{"compound": "C20H18Br4Cl2I2N2O2", "space_group": "P-1, #2", "method": "r2SCAN+rVV10", "E_form [eV atom⁻¹]": -0.10}